DFT results

CdK2RbH5 [#140] / r2SCAN / nearest-neighbour bond length d(Cd–H) 1.83 Å / nearest-neighbour bond length d(K–H) 2.74 Å / nearest-neighbour bond length d(Rb–H) 2.96 Å
NpPdBr6 [#12] / r2SCAN+rVV10 / mean Bader basin volume V_Bader of Pd 18.3 Å^3 / mean Bader basin volume V_Bader of Np 19.7 Å^3 / mean Bader basin volume V_Bader of Br 35.2 Å^3